{"formula": "O(2×2)/Ru(0001) surface with hcp-site O at 1/4 ML coverage", "case": "surface Ru atom (bonded to 9 Ru, and to N of the adsorbate; 1.2 Å below the adsorbate-free surface's top heavy atom) beside reacted NF3 (split into FN (on Ru) and 2 × F (on Ru)), coverage = 0.99/nm2", "xc": "r2SCAN ΔSCF on r2SCAN+rVV10 geometries", "remark": "its lab check passed, but had no case like this; other products may be lower", "binding energy of the Ru 3d5/2 photoemission line (zero at the Fermi level, calibrated using one measured line) [eV]": 279.67, "Ru 3d5/2 binding energy shift relative to the substrate peak [eV]": -0.33, "initial-state contribution to the Ru 3d5/2 core-level shift relative to the substrate peak [eV]": -0.26, "final-state term of ΔEB(Ru 3d5/2) relative to the substrate peak [eV]": -0.07}